Computed values

Crystal; Space group; Functional; Result
Ce2CoRu; Pmmn; r²SCAN; "absolute value of the nuclear quadrupole coupling constant of ruthenium 239 MHz; highest nuclear quadrupole resonance frequency of ruthenium 69.2 MHz"
MgPd4Zn2Sn; P4/mmm; r²SCAN; "absolute value of the nuclear quadrupole coupling constant of palladium 22.5 MHz; highest nuclear quadrupole resonance frequency of palladium 6.63 MHz; EFG V_zz (Sn) 1.29 ×10²¹ V/m²; electric field gradient asymmetry η at the tin nucleus 0.00"
PaVI6; P-31m; r2SCAN+U+rVV10; "absolute value of the nuclear quadrupole coupling constant of iodine 333 MHz; highest nuclear quadrupole resonance frequency of iodine 90.4 MHz"
In2CrPuO8; Cmmm; r2SCAN+U; "absolute value of the nuclear quadrupole coupling constant of chromium 32.6 MHz; highest nuclear quadrupole resonance frequency of chromium 16.5 MHz"
Rb2CrAgH6; P-3m1; r²SCAN; "absolute value of the nuclear quadrupole coupling constant of chromium 0.369 MHz; highest nuclear quadrupole resonance frequency of chromium 0.185 MHz; EFG V_zz (Ag) -13.3 ×10²¹ V/m²; electric field gradient asymmetry η at the silver nucleus 0.00; EFG V_zz (H) 0.55 ×10²¹ V/m²; electric field gradient asymmetry η at the hydrogen nucleus 0.20"
La2Ni5Ga4; Fmmm; r²SCAN; "absolute value of the nuclear quadrupole coupling constant of gallium 34.2 MHz; highest nuclear quadrupole resonance frequency of gallium 17.4 MHz"
CaPdGaGe2; I4mm; r²SCAN; "absolute value of the nuclear quadrupole coupling constant of palladium 27.5 MHz; highest nuclear quadrupole resonance frequency of palladium 8.24 MHz; EFG V_zz (Ga) -5.93 ×10²¹ V/m²; electric field gradient asymmetry η at the gallium nucleus 0.00; absolute value of the nuclear quadrupole coupling constant of gallium 24.5 MHz; highest nuclear quadrupole resonance frequency of gallium 12.3 MHz"
FrHBrCl; Pm; r2SCAN+rVV10; "absolute value of the nuclear quadrupole coupling constant of chlorine 38.1 MHz; highest nuclear quadrupole resonance frequency of chlorine 19.1 MHz"
SrFe3Ge2; P63/mmc; r²SCAN; "absolute value of the nuclear quadrupole coupling constant of germanium 8.78 MHz; highest nuclear quadrupole resonance frequency of germanium 1.46 MHz"
MgTi2Al2; P4/mbm; r²SCAN; "absolute value of the nuclear quadrupole coupling constant of titanium 39.1 MHz; highest nuclear quadrupole resonance frequency of titanium 7.99 MHz; EFG V_zz (Al) 1.21 ×10²¹ V/m²; electric field gradient asymmetry η at the aluminum nucleus 0.67; absolute value of the nuclear quadrupole coupling constant of aluminum 4.28 MHz; highest nuclear quadrupole resonance frequency of aluminum 1.20 MHz"
BaMgRuGa2; P4/mmm; r²SCAN; "absolute value of the nuclear quadrupole coupling constant of magnesium 21.1 MHz; highest nuclear quadrupole resonance frequency of magnesium 6.32 MHz; EFG V_zz (Ru) 1.82 ×10²¹ V/m²; electric field gradient asymmetry η at the ruthenium nucleus 0.00; absolute value of the nuclear quadrupole coupling constant of ruthenium 20.2 MHz; highest nuclear quadrupole resonance frequency of ruthenium 6.06 MHz"
Sr4Nb3VO12; Im-3m; r2SCAN+U; "absolute value of the nuclear quadrupole coupling constant of niobium 53.0 MHz; highest nuclear quadrupole resonance frequency of niobium 8.83 MHz; EFG V_zz (V) 0.00 ×10²¹ V/m²"